First-principles data

1. trigonal TiGeS3Se (space group P3m1): DFT-LDA (remark: doubtful: it includes the strain energy of another functional's geometry) formation energy -0.96 eV/atom
2. orthorhombic Ti2W5 (space group Fmmm): DFT (PBE) (remark: doubtful: it includes the strain energy of another functional's geometry) formation energy -0.01 eV/atom